Relaxed structures from a DFT study of Si substituting for Ni at the coincidence interface of Si-terminated NiSi2(111) with O-terminated α-quartz SiO2(0001)

They can include metastable forms and reference structures, such as a clean host or a free molecule. Learned potentials proposed many of the starting structures, and made any amorphous part.

A periodic cell (Ni36O48Si95), relaxed in r2SCAN with the first 33 atoms held:
179
Lattice="9.52 3.2978 0 -7.616 6.5957 0 -0.1953 -0.3357 27.5296" pbc="T T T"
Si -4.753 6.442 22.61
Si -0.022 7.899 22.603
Si -1.244 3.285 22.786
Si 3.394 4.51 22.949
O 3.27 1.289 23.214
O 0.032 6.485 23.381
O -1.68 4.636 23.582
O -0.311 2.35 23.738
O 7.643 2.522 23.679
O -5.038 5.407 23.823
O 2.839 5.8 23.769
O 3.867 3.497 24.172
Si -0.934 5.776 24.534
Si 3.783 1.877 24.675
Si 0.15 2.378 25.323
Si 2.154 5.787 25.291
Si 0.15 8.963 25.319
Si -5.512 5.615 25.396
Si 5.957 5.669 25.535
Ni -1.815 7.686 25.906
Ni 2.075 1.288 26.141
Ni 4.016 4.518 26.146
Ni 0.282 4.607 26.116
Ni 2.062 7.893 26.2
Ni -1.741 1.216 26.251
Ni -3.65 4.499 26.314
Si 5.871 3.309 26.742
Si 0.188 0.184 26.756
Si 2.116 3.443 26.841
Si -1.652 3.479 26.819
Si -3.659 6.703 26.821
Si 3.953 6.721 26.774
Si 0.157 6.785 26.802
Si -1.566 8.129 0.721
Si 4.18 4.82 0.841
Si 0.402 4.886 0.843
Si -1.535 1.578 0.921
Si 2.282 1.593 0.854
Si 2.274 8.18 0.891
Si -3.393 4.902 0.959
Ni 6.081 3.724 1.63
Ni 4.197 7.039 1.627
Ni 0.379 0.489 1.676
Ni -1.492 3.774 1.705
Ni 2.281 3.78 1.709
Ni -3.448 7.089 1.708
Ni 0.351 7.088 1.659
Si 0.391 2.671 2.424
Si 4.175 2.672 2.415
Si 6.1 5.947 2.385
Si -5.352 5.957 2.402
Si -1.528 5.987 2.406
Si 2.266 5.985 2.383
Si 0.375 9.273 2.387
Si 6.062 3.765 3.943
Si 0.359 0.478 3.983
Si -1.534 3.781 3.996
Si 2.268 3.77 3.99
Si -3.459 7.064 3.994
Si 0.365 7.083 3.958
Si 4.172 7.06 3.952
Ni 4.162 2.668 4.743
Ni -1.536 5.983 4.726
Ni 2.268 5.984 4.711
Ni 6.07 5.965 4.719
Ni 0.358 9.284 4.708
Ni 0.362 2.672 4.753
Ni -5.374 5.94 4.753
Si 2.256 1.537 5.505
Si -1.566 1.582 5.503
Si -3.444 4.868 5.496
Si 0.383 4.894 5.492
Si 4.162 4.879 5.476
Si -1.536 8.174 5.49
Si 2.237 8.157 5.53
Si 4.134 2.622 7.049
Si 7.943 2.703 7.039
Si 0.349 2.663 7.06
Si -1.499 6.005 7.052
Si 2.36 6.014 7.114
Si 5.971 6.032 7.128
Si -5.387 5.817 7.185
Ni 4.17 4.758 7.735
Ni 2.218 1.518 7.79
Ni -1.579 1.607 7.788
Ni -3.353 4.931 7.763
Ni 0.407 4.887 7.757
Ni -1.547 8.194 7.778
Ni 2.116 8.169 7.818
Si 2.271 3.741 8.52
Si -1.525 3.781 8.502
Si -3.456 7.086 8.53
Si 0.304 0.441 8.572
Si 6.06 3.789 8.58
Si 0.304 7.066 8.784
Ni 4.182 7.064 8.792
Si 0.357 4.888 10.046
Si 4.17 5.02 10.05
Si -1.554 1.543 10.119
Si 2.233 1.558 10.126
Si -3.623 4.763 10.118
Si 2.433 8.017 10.139
Si -1.581 8.234 10.104
Ni 0.336 0.374 10.843
Ni -1.553 3.795 10.75
Ni 2.22 3.829 10.778
Ni -3.468 7.046 10.787
Ni 6.039 3.79 10.881
Si -1.438 6.08 11.25
Ni 4.215 7.077 11.438
Si 0.376 2.63 11.546
Si 4.068 2.619 11.579
Si 2.086 6.01 11.623
Si -5.335 6.021 11.658
Si -3.32 2.67 11.763
Si 7.915 2.838 11.949
Ni 3.991 4.842 12.456
Si 0.241 7.026 12.627
Si -1.289 3.3 13.078
Si 4.054 6.714 13.719
Si -1.363 0.937 13.849
Si 3.633 3.155 13.888
Si -0.705 5.47 14.091
O 2.928 7.662 14.475
O -0.082 0.259 14.633
O 2.142 3.076 14.588
O -1.99 6.228 14.724
O 4.551 2.109 14.752
O 5.285 6.616 14.813
O 6.894 4.358 14.896
O 0.372 5.052 15.229
Si 2.195 8.776 15.421
Si -2.671 7.388 15.618
Si 6.146 5.556 15.707
Si 1.373 3.903 15.757
O 0.805 8.174 15.992
O -3.972 6.679 16.234
O -2.222 3.139 16.427
O 0.453 2.876 16.62
O 2.482 4.715 16.602
O 5.145 4.792 16.714
O -6.403 5.855 16.682
O -1.675 7.856 16.793
Si -0.176 8.196 17.278
Si -0.94 3.192 17.418
Si -4.985 6.177 17.371
Si 3.78 4.612 17.555
O 7.43 3.03 18.026
O -0.801 4.67 18.03
O -4.484 4.816 18.115
O 3.735 3.149 18.225
O 0.315 7.062 18.316
O 2.461 0.776 18.436
O -1.17 2.127 18.588
O 3.716 5.805 18.625
Si -0.318 5.791 19.082
Si 3.013 2.08 19.205
Si 7.848 4.035 19.22
Si 4.354 7.156 19.241
O 1.715 2.749 19.89
O -1.655 6.247 19.858
O 3.151 7.976 19.906
O -0.437 0.14 20.044
O 0.856 5.231 20.05
O 4.156 1.63 20.244
O 6.575 4.311 20.192
O -4.054 3.404 20.323
Si 1.098 3.86 20.886
Si -2.496 7.119 20.914
Si 2.328 8.962 20.867
Si 5.901 5.402 21.188
O -0.373 3.49 21.438
O -3.465 6.063 21.694
O 1.288 8.036 21.683
O -6.123 6.499 21.751
O -1.429 7.954 21.805
O 4.601 4.789 21.93
O 2.133 3.977 22.109
O -2.591 2.527 22.348

A periodic cell (Ni36O48Si95), relaxed in r2SCAN with the first 33 atoms held:
179
Lattice="9.52 3.2978 0 -7.616 6.5957 0 -0.1953 -0.3357 27.5296" pbc="T T T"
Si -4.753 6.442 22.61
Si -0.022 7.899 22.603
Si -1.244 3.285 22.786
Si 3.394 4.51 22.949
O 3.27 1.289 23.214
O 0.032 6.485 23.381
O -1.68 4.636 23.582
O -0.311 2.35 23.738
O 7.643 2.522 23.679
O -5.038 5.407 23.823
O 2.839 5.8 23.769
O 3.867 3.497 24.172
Si -0.934 5.776 24.534
Si 3.783 1.877 24.675
Si 0.15 2.378 25.323
Si 2.154 5.787 25.291
Si 0.15 8.963 25.319
Si -5.512 5.615 25.396
Si 5.957 5.669 25.535
Ni -1.815 7.686 25.906
Ni 2.075 1.288 26.141
Ni 4.016 4.518 26.146
Ni 0.282 4.607 26.116
Ni 2.062 7.893 26.2
Ni -1.741 1.216 26.251
Ni -3.65 4.499 26.314
Si 5.871 3.309 26.742
Si 0.188 0.184 26.756
Si 2.116 3.443 26.841
Si -1.652 3.479 26.819
Si -3.659 6.703 26.821
Si 3.953 6.721 26.774
Si 0.157 6.785 26.802
Si -1.539 8.118 0.721
Si 4.207 4.801 0.846
Si 0.435 4.868 0.846
Si -1.493 1.564 0.926
Si 2.311 1.571 0.859
Si 2.302 8.165 0.896
Si -3.354 4.88 0.962
Ni 6.12 3.709 1.632
Ni 4.231 7.019 1.632
Ni 0.412 0.469 1.705
Ni -1.449 3.759 1.717
Ni 2.315 3.751 1.729
Ni -3.402 7.064 1.71
Ni 0.379 7.071 1.668
Si 4.22 2.646 2.421
Si -5.307 5.938 2.405
Si 6.144 5.928 2.39
Si -1.487 5.965 2.439
Si 2.298 5.965 2.387
Si 0.408 9.251 2.411
Si 0.426 2.647 2.462
Si 0.412 0.446 4.012
Si -1.465 3.749 4.014
Si 2.324 3.728 4.015
Si 6.123 3.729 3.952
Si -3.384 7.023 3.998
Si 4.231 7.03 3.956
Si 0.416 7.051 3.971
Ni 6.14 5.931 4.72
Ni 2.32 5.957 4.715
Ni 0.417 2.634 4.813
Ni 4.235 2.615 4.752
Ni -5.294 5.914 4.75
Ni -1.465 5.945 4.786
Ni 0.406 9.245 4.751
Si 4.224 4.839 5.447
Si 2.331 1.499 5.532
Si -3.383 4.823 5.512
Si 0.463 4.854 5.549
Si -1.476 8.136 5.548
Si 2.318 8.133 5.519
Si -1.513 1.542 5.557
Si 0.425 2.61 7.129
Si 4.237 2.555 7.068
Si -1.416 5.943 7.114
Si 2.427 5.987 7.12
Si 6.064 5.965 7.13
Si 0.404 9.234 7.091
Si -5.275 5.799 7.169
Ni 4.233 4.712 7.672
Ni 2.329 1.482 7.824
Ni 0.511 4.839 7.846
Ni -3.274 4.853 7.785
Ni 2.252 8.16 7.793
Ni -1.517 1.518 7.865
Ni -1.468 8.125 7.88
Si -1.435 3.731 8.529
Si 0.42 0.398 8.62
Si 2.371 3.691 8.597
Si 6.098 3.724 8.637
Si -3.368 6.989 8.589
Si 0.456 7.044 8.645
Ni 4.243 7.026 8.799
Si 4.196 5.025 9.893
Si -1.457 1.425 10.192
Si 2.382 1.495 10.154
Si -3.561 4.665 10.169
Si 0.472 4.865 10.176
Si 2.567 8.059 10.193
Si -1.472 8.135 10.266
Ni -1.41 3.688 10.753
Ni -3.35 6.861 10.842
Ni 0.523 0.388 10.89
Ni 2.419 3.787 10.895
Ni 5.957 3.777 10.941
Ni 0.489 7.145 10.912
Ni 4.238 6.87 11.467
Si 0.519 2.607 11.585
Si -1.381 5.915 11.61
Si 4.145 2.333 11.688
Si -3.2 2.66 11.688
Si 8.019 2.764 11.786
Si 2.168 5.949 11.764
Si -5.196 5.957 11.902
Si 4.231 4.679 12.398
Si -1.285 3.061 13.063
Si 4.187 7.596 13.615
Si 7.968 4.127 13.796
Si -0.94 5.254 13.84
Si 3.723 2.885 13.898
O 0.545 5.123 14.549
O 2.809 7.841 14.468
O 2.275 3.067 14.624
O -4.331 3.483 14.64
O 6.63 4.411 14.743
O -0.338 0.315 14.766
O -1.838 6.147 14.842
O 4.657 2.001 14.88
Si 1.297 4.033 15.499
Si 2.041 8.844 15.49
Si 5.935 5.646 15.559
Si -2.633 7.244 15.709
O 0.705 8.129 16.052
O 0.205 3.085 16.241
O -3.996 6.518 16.155
O -2.442 3.141 16.39
O 4.843 4.911 16.489
O 2.203 4.84 16.569
O -6.499 5.919 16.71
O -1.744 7.711 16.968
Si -1.07 3.226 17.251
Si -5.031 6.154 17.334
Si -0.234 8.13 17.37
Si 3.561 4.699 17.451
O -0.901 4.662 17.961
O 7.366 2.977 18.085
O 3.59 3.23 18.121
O -4.554 4.793 18.081
O 2.506 0.797 18.346
O -1.108 2.066 18.364
O 0.324 7.005 18.376
O 3.603 5.84 18.577
Si 3.048 2.087 19.139
Si -0.33 5.702 19.066
Si 7.846 4.08 19.167
Si 4.252 7.172 19.218
O 3.066 8.05 19.834
O 0.875 5.082 19.948
O -1.617 6.148 19.92
O 1.769 2.628 19.957
O -0.469 0.228 20.068
O 4.277 1.631 20.08
O 6.577 4.457 20.105
O -4.191 3.44 20.339
Si 1.116 3.779 20.881
Si -2.472 7.115 20.878
Si 2.293 9.014 20.857
Si 5.867 5.454 21.171
O -0.363 3.448 21.435
O -3.488 6.104 21.653
O 1.271 8.057 21.663
O -6.131 6.494 21.755
O -1.428 7.957 21.792
O 4.609 4.768 21.926
O 2.132 3.984 22.106
O -2.614 2.578 22.32

A periodic cell (Ni36O48Si95), relaxed in r2SCAN with the first 33 atoms held:
179
Lattice="9.52 3.2978 0 -7.616 6.5957 0 -0.1953 -0.3357 27.5296" pbc="T T T"
Si -4.753 6.442 22.61
Si -0.022 7.899 22.603
Si -1.244 3.285 22.786
Si 3.394 4.51 22.949
O 3.27 1.289 23.214
O 0.032 6.485 23.381
O -1.68 4.636 23.582
O -0.311 2.35 23.738
O 7.643 2.522 23.679
O -5.038 5.407 23.823
O 2.839 5.8 23.769
O 3.867 3.497 24.172
Si -0.934 5.776 24.534
Si 3.783 1.877 24.675
Si 0.15 2.378 25.323
Si 2.154 5.787 25.291
Si 0.15 8.963 25.319
Si -5.512 5.615 25.396
Si 5.957 5.669 25.535
Ni -1.815 7.686 25.906
Ni 2.075 1.288 26.141
Ni 4.016 4.518 26.146
Ni 0.282 4.607 26.116
Ni 2.062 7.893 26.2
Ni -1.741 1.216 26.251
Ni -3.65 4.499 26.314
Si 5.871 3.309 26.742
Si 0.188 0.184 26.756
Si 2.116 3.443 26.841
Si -1.652 3.479 26.819
Si -3.659 6.703 26.821
Si 3.953 6.721 26.774
Si 0.157 6.785 26.802
Si -1.545 8.127 0.721
Si 4.198 4.812 0.843
Si 0.425 4.878 0.846
Si -1.512 1.574 0.926
Si 2.3 1.589 0.859
Si 2.291 8.176 0.894
Si -3.369 4.894 0.962
Ni 6.103 3.719 1.642
Ni 4.216 7.029 1.631
Ni 0.397 0.485 1.694
Ni -1.466 3.769 1.716
Ni 2.308 3.773 1.732
Ni -3.416 7.083 1.703
Ni 0.374 7.079 1.672
Si 4.203 2.659 2.438
Si 6.125 5.942 2.395
Si -5.321 5.952 2.397
Si -1.502 5.981 2.428
Si 2.289 5.979 2.406
Si 0.395 9.263 2.408
Si 0.416 2.666 2.452
Si 0.392 0.471 4.002
Si -1.489 3.769 4.01
Si 2.311 3.767 4.019
Si 6.092 3.752 3.961
Si 4.206 7.049 3.957
Si -3.409 7.052 3.991
Si 0.397 7.072 3.975
Ni -5.318 5.936 4.731
Ni 6.107 5.959 4.731
Ni 0.385 9.27 4.742
Ni 4.201 2.638 4.783
Ni 0.41 2.664 4.791
Ni -1.496 5.968 4.765
Ni 2.3 5.99 4.756
Si 2.295 1.509 5.547
Si -1.529 1.577 5.521
Si -3.41 4.857 5.515
Si 0.427 4.882 5.538
Si 4.202 4.864 5.479
Si -1.499 8.157 5.538
Si 2.298 8.175 5.533
Si 4.195 2.583 7.095
Si 0.403 2.664 7.102
Si -5.297 5.823 7.143
Si -1.452 5.978 7.09
Si 6.008 6.007 7.144
Si 0.368 9.277 7.071
Si 2.412 6.027 7.165
Ni 4.198 4.728 7.732
Ni 2.267 1.478 7.847
Ni -1.536 1.586 7.81
Ni -3.307 4.909 7.796
Ni 0.453 4.886 7.832
Ni 2.226 8.228 7.817
Ni -1.493 8.148 7.869
Si 2.316 3.729 8.547
Si -1.478 3.78 8.541
Si 0.344 0.459 8.647
Si 6.089 3.761 8.577
Si -3.386 7.034 8.605
Si 0.419 7.08 8.639
Ni 4.233 7.008 8.78
Si 4.183 5.045 10.043
Si -1.554 1.524 10.117
Si 2.449 1.557 10.138
Si 2.559 7.967 10.117
Si -3.501 4.725 10.156
Si 0.419 4.917 10.161
Si -1.477 8.184 10.245
Ni -1.448 3.698 10.787
Ni 2.323 3.777 10.797
Ni 6.041 3.823 10.848
Ni -3.333 6.965 10.884
Ni 0.499 7.165 10.925
Si 0.486 0.403 11.162
Ni 4.27 7.094 11.414
Si 4.189 2.57 11.636
Si -1.384 5.944 11.634
Si 0.486 2.755 11.673
Si 2.212 5.9 11.721
Si 6.198 5.944 11.748
Si 7.866 2.742 11.846
Si -5.105 5.972 11.948
Ni 4.079 4.815 12.467
Si -1.381 3.044 13.116
Si 4.057 6.706 13.68
Si 3.74 3.081 13.882
Si 8.04 4.064 13.853
Si -0.958 5.253 13.87
O 2.876 7.564 14.446
O -0.173 0.126 14.603
O 2.256 3.028 14.59
O 0.521 5.085 14.576
O 4.655 2.064 14.778
O -1.812 6.231 14.822
O 5.276 6.609 14.783
O 6.806 4.268 14.923
Si 2.165 8.672 15.405
Si 1.325 4.002 15.496
Si 6.042 5.492 15.694
Si -2.599 7.357 15.666
O 0.802 8.078 16.04
O -3.913 6.609 16.205
O 0.268 3.057 16.297
O -2.377 3.062 16.496
O 2.287 4.827 16.511
O 4.953 4.743 16.61
O -6.374 5.809 16.599
O -1.682 7.857 16.893
Si -0.995 3.226 17.316
Si -4.974 6.146 17.316
Si -0.164 8.182 17.335
Si 3.588 4.655 17.472
O -0.852 4.706 17.935
O 7.49 3.048 18.02
O -4.493 4.807 18.103
O 3.523 3.205 18.168
O 2.43 0.768 18.347
O 0.31 7.064 18.396
O -1.012 2.127 18.489
O 3.622 5.851 18.542
Si -0.308 5.732 19.065
Si 2.996 2.039 19.158
Si 7.894 4.099 19.184
Si 4.28 7.17 19.206
O 3.083 8.031 19.832
O 0.899 5.083 19.93
O -1.602 6.131 19.933
O 1.737 2.589 20
O -0.464 0.203 20.104
O 4.248 1.578 20.07
O 6.589 4.435 20.095
O -4.178 3.418 20.334
Si 1.113 3.784 20.881
Si -2.47 7.097 20.881
Si 2.306 8.983 20.864
Si 5.877 5.433 21.165
O -0.368 3.481 21.441
O -3.477 6.09 21.672
O 1.285 8.031 21.676
O -6.123 6.479 21.754
O -1.426 7.958 21.783
O 4.616 4.756 21.928
O 2.132 3.993 22.104
O -2.604 2.561 22.317

A periodic cell (Ni36O48Si95), relaxed in r2SCAN with the first 33 atoms held:
179
Lattice="9.52 3.2978 0 -7.616 6.5957 0 -0.1953 -0.3357 27.5296" pbc="T T T"
Si -4.753 6.442 22.61
Si -0.022 7.899 22.603
Si -1.244 3.285 22.786
Si 3.394 4.51 22.949
O 3.27 1.289 23.214
O 0.032 6.485 23.381
O -1.68 4.636 23.582
O -0.311 2.35 23.738
O 7.643 2.522 23.679
O -5.038 5.407 23.823
O 2.839 5.8 23.769
O 3.867 3.497 24.172
Si -0.934 5.776 24.534
Si 3.783 1.877 24.675
Si 0.15 2.378 25.323
Si 2.154 5.787 25.291
Si 0.15 8.963 25.319
Si -5.512 5.615 25.396
Si 5.957 5.669 25.535
Ni -1.815 7.686 25.906
Ni 2.075 1.288 26.141
Ni 4.016 4.518 26.146
Ni 0.282 4.607 26.116
Ni 2.062 7.893 26.2
Ni -1.741 1.216 26.251
Ni -3.65 4.499 26.314
Si 5.871 3.309 26.742
Si 0.188 0.184 26.756
Si 2.116 3.443 26.841
Si -1.652 3.479 26.819
Si -3.659 6.703 26.821
Si 3.953 6.721 26.774
Si 0.157 6.785 26.802
Si -1.549 8.135 0.722
Si 4.193 4.821 0.842
Si 0.419 4.889 0.845
Si -1.516 1.586 0.923
Si 2.294 1.595 0.857
Si 2.285 8.184 0.893
Si -3.375 4.903 0.963
Ni 6.1 3.734 1.639
Ni 4.21 7.038 1.631
Ni 0.39 0.494 1.689
Ni -1.471 3.78 1.718
Ni 2.299 3.78 1.72
Ni -3.423 7.094 1.702
Ni 0.368 7.091 1.673
Si 0.411 2.675 2.449
Si 4.199 2.675 2.424
Si -5.329 5.964 2.393
Si -1.509 5.992 2.426
Si 2.282 5.987 2.397
Si 6.119 5.956 2.397
Si 0.389 9.277 2.408
Si 0.378 0.485 3.997
Si -1.496 3.786 4.013
Si 2.301 3.777 4.006
Si 6.09 3.778 3.956
Si -3.42 7.074 3.989
Si 0.387 7.089 3.974
Si 4.194 7.067 3.956
Ni -5.334 5.958 4.724
Ni 2.29 5.994 4.742
Ni 6.099 5.985 4.736
Ni 0.371 9.289 4.748
Ni 0.404 2.674 4.793
Ni 4.202 2.67 4.755
Ni -1.508 5.987 4.761
Si 2.307 1.534 5.534
Si -1.538 1.599 5.524
Si -3.426 4.887 5.521
Si 0.411 4.897 5.527
Si 4.193 4.882 5.476
Si -1.517 8.177 5.537
Si 2.284 8.182 5.512
Si 4.2 2.63 7.071
Si 0.4 2.668 7.103
Si 7.97 2.712 7.077
Si -5.339 5.851 7.14
Si -1.474 6 7.084
Si 2.381 6.039 7.148
Si 6.001 6.043 7.144
Ni 4.188 4.772 7.731
Ni 2.315 1.508 7.831
Ni -1.545 1.617 7.817
Ni 0.43 4.888 7.816
Ni -3.344 4.951 7.802
Ni 2.193 8.225 7.785
Ni -1.515 8.176 7.866
Si -1.502 3.804 8.548
Si 2.304 3.755 8.535
Si 0.36 0.475 8.567
Si 6.086 3.803 8.57
Si 0.404 7.087 8.618
Si -3.388 7.061 8.694
Ni 4.168 7.056 8.8
Si 4.166 5.098 10.04
Si 2.303 1.603 10.138
Si -3.616 4.638 10.104
Si 0.379 4.914 10.137
Si -1.509 1.541 10.152
Si 2.458 8.126 10.155
Si -1.451 8.262 10.21
Ni 0.456 0.488 10.834
Ni -1.537 3.78 10.801
Ni 2.284 3.828 10.79
Ni 6.007 3.849 10.833
Ni 0.433 7.166 10.9
Si -3.382 6.867 11.263
Ni 4.2 7.113 11.452
Si 4.135 2.649 11.586
Si 0.418 2.699 11.575
Si 8.006 2.811 11.723
Si 2.182 5.955 11.685
Si -1.263 5.93 11.794
Si 6.166 5.945 11.776
Si -5.485 6.007 11.937
Ni 4.048 4.822 12.476
Si -1.363 3.031 13.1
Si 4.037 6.7 13.71
Si 8.054 4.034 13.793
Si 3.762 3.062 13.89
Si -0.916 5.177 13.976
O 2.862 7.543 14.499
O -0.184 0.105 14.597
O 2.302 2.976 14.637
O 4.695 1.968 14.68
O 0.557 5.032 14.673
O 5.262 6.578 14.806
O 6.803 4.235 14.858
O -1.82 6.111 14.93
Si 2.135 8.665 15.427
Si 1.377 3.942 15.56
Si 6.069 5.451 15.67
Si -2.615 7.309 15.663
O 0.76 8.075 16.038
O -3.972 6.629 16.186
O 0.331 2.996 16.37
O -2.324 3.011 16.45
O 2.345 4.791 16.543
O 5.01 4.693 16.62
O -6.42 5.81 16.634
O -1.726 7.859 16.89
Si -0.977 3.188 17.327
Si -5.003 6.146 17.32
Si -0.204 8.172 17.334
Si 3.65 4.623 17.493
O -0.86 4.677 17.932
O 7.458 3.033 18.027
O -4.494 4.808 18.093
O 3.569 3.178 18.192
O 2.423 0.76 18.361
O 0.277 7.047 18.384
O -1.038 2.109 18.514
O 3.679 5.827 18.552
Si -0.321 5.71 19.059
Si 3.001 2.025 19.173
Si 7.882 4.07 19.195
Si 4.309 7.16 19.209
O 3.102 7.997 19.849
O 0.895 5.078 19.922
O -1.612 6.105 19.934
O 1.74 2.59 19.999
O -0.457 0.166 20.084
O 4.24 1.553 20.092
O 6.589 4.401 20.123
O -4.134 3.417 20.326
Si 1.113 3.784 20.88
Si -2.467 7.075 20.889
Si 2.317 8.963 20.862
Si 5.886 5.426 21.172
O -0.368 3.48 21.44
O -3.47 6.073 21.69
O -6.117 6.476 21.743
O 1.292 8.024 21.684
O -1.419 7.947 21.776
O 4.611 4.767 21.927
O 2.132 3.995 22.103
O -2.601 2.552 22.327

A periodic cell (Ni36O48Si95), relaxed in r2SCAN with the first 33 atoms held:
179
Lattice="9.52 3.2978 0 -7.616 6.5957 0 -0.1953 -0.3357 27.5296" pbc="T T T"
Si -4.753 6.442 22.61
Si -0.022 7.899 22.603
Si -1.244 3.285 22.786
Si 3.394 4.51 22.949
O 3.27 1.289 23.214
O 0.032 6.485 23.381
O -1.68 4.636 23.582
O -0.311 2.35 23.738
O 7.643 2.522 23.679
O -5.038 5.407 23.823
O 2.839 5.8 23.769
O 3.867 3.497 24.172
Si -0.934 5.776 24.534
Si 3.783 1.877 24.675
Si 0.15 2.378 25.323
Si 2.154 5.787 25.291
Si 0.15 8.963 25.319
Si -5.512 5.615 25.396
Si 5.957 5.669 25.535
Ni -1.815 7.686 25.906
Ni 2.075 1.288 26.141
Ni 4.016 4.518 26.146
Ni 0.282 4.607 26.116
Ni 2.062 7.893 26.2
Ni -1.741 1.216 26.251
Ni -3.65 4.499 26.314
Si 5.871 3.309 26.742
Si 0.188 0.184 26.756
Si 2.116 3.443 26.841
Si -1.652 3.479 26.819
Si -3.659 6.703 26.821
Si 3.953 6.721 26.774
Si 0.157 6.785 26.802
Si -1.559 8.135 0.72
Si 4.184 4.822 0.843
Si 0.413 4.888 0.846
Si -1.525 1.587 0.926
Si 2.282 1.591 0.858
Si 2.272 8.188 0.892
Si -3.384 4.906 0.963
Ni 6.088 3.732 1.633
Ni 4.198 7.044 1.625
Ni 0.376 0.493 1.704
Ni -1.481 3.785 1.722
Ni 2.293 3.776 1.724
Ni -3.434 7.096 1.706
Ni 0.352 7.09 1.671
Si 4.189 2.673 2.432
Si -5.34 5.966 2.394
Si -1.524 5.996 2.436
Si 2.267 5.987 2.386
Si 6.104 5.956 2.381
Si 0.371 9.274 2.41
Si 0.399 2.677 2.452
Si 6.067 3.777 3.95
Si 4.173 7.073 3.947
Si 0.356 0.487 4.01
Si -1.515 3.795 4.016
Si 2.285 3.773 4.01
Si -3.437 7.077 3.994
Si 0.362 7.09 3.973
Ni -5.348 5.96 4.733
Ni 2.266 5.994 4.719
Ni 6.073 5.984 4.709
Ni 0.381 2.681 4.798
Ni 4.188 2.669 4.774
Ni -1.529 5.995 4.783
Ni 0.337 9.284 4.751
Si 2.283 1.541 5.537
Si -1.569 1.6 5.503
Si -3.445 4.876 5.508
Si 0.396 4.903 5.533
Si 4.167 4.89 5.466
Si 2.258 8.181 5.492
Si -1.542 8.178 5.574
Si 4.172 2.632 7.099
Si 0.37 2.679 7.108
Si 7.924 2.7 7.083
Si -5.348 5.869 7.15
Si -1.497 6.009 7.116
Si 2.347 6.037 7.119
Si 5.984 6.037 7.11
Ni 4.161 4.796 7.715
Ni 2.274 1.529 7.83
Ni -1.592 1.609 7.775
Ni -3.357 4.928 7.784
Ni 0.414 4.903 7.82
Ni 2.172 8.224 7.752
Ni -1.552 8.177 7.936
Si 0.307 0.491 8.517
Si -1.513 3.795 8.534
Si 2.291 3.765 8.549
Si 6.034 3.809 8.59
Si 0.379 7.101 8.642
Si -3.441 7.044 8.675
Ni 4.16 7.088 8.79
Si 4.144 5.166 10.028
Si -1.599 1.545 10.113
Si -3.695 4.632 10.144
Si 2.489 8.077 10.084
Si 2.308 1.569 10.165
Si 0.375 4.935 10.166
Si -1.542 8.2 10.337
Ni 0.324 0.525 10.749
Ni -1.514 3.743 10.768
Ni 2.285 3.822 10.801
Ni 5.935 3.881 10.845
Ni 0.47 7.196 10.92
Ni -3.436 6.879 10.983
Si 0.41 2.69 11.545
Si 4.107 2.596 11.589
Si 2.252 5.988 11.64
Si -5.634 6.096 11.649
Si 7.91 2.853 11.716
Si -1.376 5.942 11.694
Si -3.415 2.757 11.797
Ni 4.086 4.937 12.421
Si -3.901 5.137 12.695
Si -1.375 3.053 13.089
Si 3.79 3.067 13.841
Si 8.048 4.046 13.792
Si 4.146 6.716 13.808
Si -0.885 5.239 13.905
O 2.875 7.549 14.446
O -0.17 0.105 14.551
O 2.311 2.979 14.552
O 0.609 5.045 14.572
O 4.72 2.021 14.698
O 6.819 4.189 14.888
O -1.659 6.231 14.922
O 5.165 6.424 15.052
Si 2.184 8.681 15.39
Si 1.434 3.978 15.487
Si -2.526 7.37 15.667
Si 6.116 5.346 15.797
O 0.843 8.09 16.072
O -3.843 6.621 16.206
O 0.401 3.065 16.355
O 2.474 4.798 16.427
O -2.246 2.953 16.468
O -6.32 5.844 16.543
O 5.146 4.565 16.82
O -1.661 7.944 16.9
Si -0.903 3.207 17.325
Si -4.936 6.166 17.293
Si -0.133 8.207 17.356
Si 3.68 4.627 17.508
O -0.847 4.709 17.911
O 7.562 3.069 18.044
O -4.47 4.837 18.107
O 2.43 0.783 18.319
O 3.481 3.229 18.264
O 0.3 7.065 18.411
O -0.931 2.142 18.531
O 3.648 5.888 18.5
Si -0.298 5.713 19.059
Si 2.984 2.013 19.193
Si 7.918 4.131 19.21
Si 4.277 7.202 19.195
O 3.057 8.06 19.791
O 0.919 5.034 19.891
O -1.579 6.09 19.957
O 4.253 1.53 20.066
O 1.729 2.517 20.067
O 6.581 4.491 20.066
O -0.495 0.225 20.186
O -4.216 3.45 20.357
Si 1.115 3.761 20.884
Si -2.456 7.067 20.887
Si 2.3 8.98 20.87
Si 5.865 5.458 21.162
O -0.371 3.492 21.444
O -3.465 6.076 21.693
O -6.113 6.464 21.748
O 1.297 8.01 21.686
O -1.419 7.954 21.775
O 4.618 4.756 21.928
O 2.13 4.003 22.104
O -2.608 2.57 22.314
